Mo on Al's site in alpha-Al2O3 in R-3c (charge +2, spin 1/2, about C1 symmetry, nucleus: Al with 6 O at 1.80 to 2.06 Å, 2.89 Å from the atom with the most spin) was studied in HSE06 (remark: the isotropic part lacks core polarization), where its ²⁷Al principal hyperfine constant A_ii (smallest in magnitude) equals 18.5 MHz, its intermediate-magnitude principal component of A(²⁷Al) equals 18.9 MHz and its ²⁷Al principal hyperfine constant A_ii (largest in magnitude) equals 22.6 MHz. The point defect Ru_Al in AlN (charge -2, spin 3/2, about C3v symmetry, nucleus: Al with 4 N at 1.82 to 1.91 Å, 3.27 Å from the atom with the most spin, mean of 3 alike) was studied in HSE06 (remark: the isotropic part lacks core polarization), where its ²⁷Al principal hyperfine constant A_ii (smallest in magnitude) equals 1.55 MHz, its intermediate-magnitude principal component of A(²⁷Al) equals 2.20 MHz and its ²⁷Al principal hyperfine constant A_ii (largest in magnitude) equals 3.14 MHz.